First-principles data

CrSb2S6 (C2/m) | r2SCAN+rVV10 | plasma energy: 1.87 eV | Fermi-surface rms average of v$_F$: 3.47 ×10⁵ m/s | λ × ρ$_0$: 51.7 ×10⁻¹⁶ Ω m² | smallest principal plasma frequency: 0.38 eV | largest principal value of ω$_p$: 2.81 eV | ρ × λ (best axis): 24.0 ×10⁻¹⁶ Ω m²